PBEsol gives Si: silicon with 2 Pd and 1 H added, in charge state +1, structure 1ed5a7 an energy relative to the starting structure of -0.03 eV.